Simulation summary

When MgZnO2 (Pmc21) with Mo on 6.25% of the Zn sites (1.3×10²¹ cm⁻³) (ordered alloy, periodic array of neutral dopants, at the undoped r2SCAN lattice, site symmetry 1, no spin-orbit coupling) is calculated with TASK on r2SCAN geometries (remark: not checked against measurements; another form is close in energy, and other methods may prefer it), the computed mean energy of the third-lowest majority-spin impurity band in the gap (above the valence band edge) is 2.87 eV, the computed bottom of the third-lowest majority-spin impurity band in the gap (above the valence band edge) is 2.80 eV, the computed top of the third-lowest majority-spin impurity band in the gap (above the valence band edge) is 2.89 eV, the filling of the third-lowest majority-spin impurity band in the gap is 100 %, the share on Mo of the third-lowest majority-spin impurity band in the gap is 60 % and the share on Mo's neighbors of the third-lowest majority-spin impurity band in the gap is 22 %.